* rhombohedral CsCrSe2 (R3m): r²SCAN total magnetic moment per atom 0.75 μB per atom
* orthorhombic tantalum diselenide (Cmce), 2D sheet, 1L: PET-OMat-S (machine-learned potential) (remark: doubtful: it includes the strain energy of another functional's geometry) formation energy -0.81 eV per atom
* LaScPd2Ga2 (P-3m1), (10-10) surface, 7.7 Å film: HSE06 calculated band-gap energy 0.00 eV
* Rb2MnHgCl6 (Fm-3m), (100) surface, 10.8 Å film: LDA (remark: not the ground state) total magnetic moment per atom 0.50 μB per atom
* Ag2CuAl2 (R3m): HISS density of states within about 0.2 eV of the Fermi energy 0.253 states/eV per atom
* TaAs2 (I4/mmm), (100) surface, 10.2 Å film: HSE06 density of states within about 0.2 eV of the Fermi energy 0.581 states/eV per atom
* tetragonal Sr2Ca2SbBiO (I4mm), (100)-oriented surface, t_film = 9.5 Å: r²SCAN average nearest-neighbor distance ⟨d_NN⟩ 2.728 Å, vertical distance between the film's topmost and bottommost nuclei 7.332 Å, minimum nearest-neighbour distance 2.324 Å
* tetragonal Sr2Ca2Bi2S (I4/mmm), (100)-oriented surface, t_film = 12.9 Å: HSE06 calculated band-gap energy 0.27 eV
* InSiS3 (C2/m), sheet, 1 layer: rev-vdW-DF2 (remark: doubtful) hole eff. mass (directional harmonic avg.) 0.822 m_e
* tetragonal Ni7GaAs2 (I4/mmm): PBEsol (remark: without LO-TO splitting) ω_max(Γ) 298 1/cm
* Cs2VOF5 (I4mm): PET-OMAD-S (machine-learned potential) volume 19.7 Å³/atom
* rhombohedral Sc2SnN (R-3m), (11-20)-oriented surface, t_film = 6.5 Å: r²SCAN+D3(BJ) density of states within about 0.2 eV of the Fermi energy 0.590 states/eV per atom